Calculations on Na2Ti3Te2 [I4/mmm] with r2SCAN+rVV10 yield an exfoliation energy per unit area of 46.0 meV Å⁻² and an exfoliation energy per unit area without the van der Waals term of 38.9 meV Å⁻².
Calculations on 2H-MoTe₂ [P6₃/mmc, hexagonal] with r2SCAN+rVV10 yield an exfoliation energy per unit area of 23.2 meV Å⁻², a depth of the highest occupied state below the vacuum level in an isolated layer of 5.08 eV, a net magnetic moment per unit area of a freestanding monolayer of 0 μB per nm², a computed ΔE (lowest direct gap − fundamental gap, free-standing 1L) of 0.00 eV and a computed ΔE_g (free-standing 1L − bulk) of 0.30 eV.
Calculations on CaPbBi2Mn4Al2O16 [P1] with r2SCAN+U+rVV10 yield an exfoliation energy per unit area of 41.3 meV Å⁻² and an exfoliation energy per unit area without the van der Waals term of 20.3 meV Å⁻².
Calculations on TiTa₂S₉ [P2₁/m, monoclinic] with r2SCAN+rVV10 yield an exfoliation energy per unit area of 26.3 meV Å⁻².
Calculations on GaAl(NH₃)Se₃ [P2₁, monoclinic] with rev-vdW-DF2 yield an exfoliation energy per unit area of 25.3 meV Å⁻².
Calculations on 2H-MoS₂ with r2SCAN+rVV10 yield an exfoliation energy per unit area of 22.8 meV Å⁻² and an exfoliation energy per unit area without the van der Waals term of 2.4 meV Å⁻².
Calculations on ScTe2 [P-3m1] with vdW-DF-cx yield an exfoliation energy per unit area of 27.4 meV Å⁻².
With r2SCAN+rVV10, we obtain for ZnNiP₂S₆ [P2/m, monoclinic] an exfoliation energy per unit area of 17.5 meV Å⁻².
With r2SCAN, we obtain for bismuthinite (Bi₂S₃) an exfoliation energy per unit area of 17.2 meV Å⁻².
With r2SCAN+D4, we obtain for Ta₄Se₉ [R3m, rhombohedral] an exfoliation energy per unit area of 13.9 meV Å⁻² and an exfoliation energy per unit area without the van der Waals term of 3 meV Å⁻².
Calculations on NaGeN [P6₃mc, hexagonal] with r2SCAN+rVV10 yield an exfoliation energy per unit area of 168.8 meV Å⁻².
Calculations on AlSi₆C₆NH [P3̄m1, trigonal] (orbitals: Al C H N Si) with r2SCAN+rVV10 yield an exfoliation energy per unit area of 20.4 meV Å⁻², a monolayer VBM Al(s) fraction of 0.00 %, an Al p-orbital character of the VBM in the freestanding monolayer of 0.00 %, a monolayer VBM C(s) fraction of 3 %, a C p-orbital character of the VBM in the freestanding monolayer of 57 % and a monolayer VBM H(s) fraction of 0.00 %.
Calculations on La₄O₄Te [I4/mmm, tetragonal] with r2SCAN+D4 yield an exfoliation energy per unit area of 67.7 meV Å⁻² and an exfoliation energy per unit area without the van der Waals term of 61.5 meV Å⁻².
Calculations on SnNb₂AsO₇F [Pc, monoclinic] with r2SCAN+rVV10 yield an exfoliation energy per unit area of 31.7 meV Å⁻² and an exfoliation energy per unit area without the van der Waals term of 15.6 meV Å⁻².
Calculations on GaGeTe [R-3m] with r2SCAN+D4 yield an exfoliation energy per unit area of 14.0 meV Å⁻².
Calculations on HfVTe₄ [P2/m, monoclinic] with r2SCAN+rVV10 yield an exfoliation energy per unit area of 22.2 meV Å⁻² and an exfoliation energy per unit area without the van der Waals term of 5.6 meV Å⁻².
Calculations on CuHf₄Ge₄Se₁₂ [R3m, rhombohedral] with r2SCAN+D4 yield an exfoliation energy per unit area of 22.2 meV Å⁻² and an exfoliation energy per unit area without the van der Waals term of 10.6 meV Å⁻².
Calculations on V7S15 [P-1] with r2SCAN+rVV10 yield an exfoliation energy per unit area of 20.8 meV Å⁻².
With r2SCAN+rVV10, we obtain for Rb₂Sr₂Ca₅ [P3̄m1, trigonal] an exfoliation energy per unit area of 22.2 meV Å⁻².
With r2SCAN+U+rVV10, we obtain for CuGeSiO₅ [P2₁/m, monoclinic] an exfoliation energy per unit area of 31.8 meV Å⁻² and an exfoliation energy per unit area without the van der Waals term of 15.2 meV Å⁻².
Calculations on NiTe₃ [P2/m, monoclinic] with r2SCAN+rVV10 yield an exfoliation energy per unit area of 32.7 meV Å⁻² and an exfoliation energy per unit area without the van der Waals term of 14.2 meV Å⁻².
Calculations on β-SnSe with vdW-DF3-opt2 yield an exfoliation energy per unit area of 32.0 meV Å⁻².
Calculations on Co₂Ta₄Se₁₃ [C2/m, monoclinic] with r2SCAN+rVV10 yield an exfoliation energy per unit area of 20.9 meV Å⁻² and an exfoliation energy per unit area without the van der Waals term of 4 meV Å⁻².
Calculations on K₂Ag [P6₃/mmc, hexagonal] with r2SCAN+rVV10 yield an exfoliation energy per unit area of 18.6 meV Å⁻² and an exfoliation energy per unit area without the van der Waals term of 15.4 meV Å⁻².
Calculations on NbAsO4 [P21/c] with r2SCAN+rVV10 yield an exfoliation energy per unit area of 32.9 meV Å⁻² and an exfoliation energy per unit area without the van der Waals term of 16.4 meV Å⁻².
With r2SCAN+rVV10, we obtain for Cd₂Al₄Cr₃Te₁₂ [C2/m, monoclinic] an exfoliation energy per unit area of 15.0 meV Å⁻².
Calculations on CuTcAsO7 [P-1] with r2SCAN+U+rVV10 yield an exfoliation energy per unit area of 20.5 meV Å⁻².
Calculations on Cs₄Ta₂Ni₃Zn₂As₇ [P4̄m2, tetragonal] with r2SCAN+rVV10 yield an exfoliation energy per unit area of 9.8 meV Å⁻².
With r2SCAN+rVV10, we obtain for Ta₅Se₂ [I4/mmm, tetragonal] an exfoliation energy per unit area of 33.8 meV Å⁻² and an exfoliation energy per unit area without the van der Waals term of 8 meV Å⁻².
With r2SCAN+rVV10, we obtain for Al7Cr3Te14 [P3] an exfoliation energy per unit area of 18.0 meV Å⁻².
Calculations on GaNb₄Se₉ [P3m1, trigonal] with r2SCAN+rVV10 yield an exfoliation energy per unit area of 12.1 meV Å⁻².
Calculations on Co₄(HPO₂Cl)(H₂PO₂)₃Cl₄·4H₂O [P1, triclinic] with r2SCAN+U+rVV10 yield an exfoliation energy per unit area of 9.9 meV Å⁻².